First-principles data

* ordered In0.75Ga0.25P0.75As0.25 (Amm2): GW (G0W0@r2SCAN) calculated lowest direct band-gap energy E_dir 1.247 eV
* AgGaSe2O8 (C2/m), (001) in-plane biaxial strain of -1%: HSEsol calculated lowest direct band-gap energy E_dir 3.392 eV
* Rb2TlInBr4 (P2/m): DFT-LDA calculated lowest direct band-gap energy E_dir 2.563 eV
* NaScW2O8 (I-4): r2SCAN0 calculated lowest direct band-gap energy E_dir 6.106 eV
* Zn3PI3 (Pm), uniaxial strain ε = -1.2% along [100]: HSE calculated lowest direct band-gap energy E_dir 3.030 eV
* CuAl3As2Te2 (P-4m2), keeping the CuGa3As2Te2 lattice: rSCAN calculated lowest direct band-gap energy E_dir 1.093 eV
* zircon-type HfSiO4, +4.5% [110]/[001] shear strain: AM05 calculated lowest direct band-gap energy E_dir 5.812 eV
* Ba3La4O9 (R-3): SCAN+rVV10 calculated lowest direct band-gap energy E_dir 3.266 eV
* ordered MgSn0.5Si0.5As2 (I-4): HISS calculated lowest direct band-gap energy E_dir 2.320 eV, hole effective mass (harmonic mean over directions) 0.320 m₀
* VBiO5 (C2/c), (001) in-plane biaxial strain of +1.5%: GGA-PBEsol calculated lowest direct band-gap energy E_dir 0.917 eV
* cubic spinel CdIn2O4, uniaxial strain ε = -1% along [001]: r²SCAN calculated lowest direct band-gap energy E_dir 1.637 eV
* Ca2SnSe3 (P-3m1): M11 calculated lowest direct band-gap energy E_dir 5.944 eV
* ordered Mg0.5Cd0.5Se (P-4m2), (100) in-plane biaxial strain of -1.5%: HSE calculated lowest direct band-gap energy E_dir 2.339 eV
* Ca2CdSbBi (Cmc21), on the lattice of Ca2MgSbBi: r²SCAN calculated lowest direct band-gap energy E_dir 0.567 eV
* ordered Zn0.2Hg0.8Se (I-4m2), keeping the CdHg4Se5 lattice: PBE0+SOC calculated lowest direct band-gap energy E_dir 0.554 eV
* InCdGaF6 (P312), (0001) in-plane biaxial strain of +1.2%: PBE0+SOC calculated lowest direct band-gap energy E_dir 4.617 eV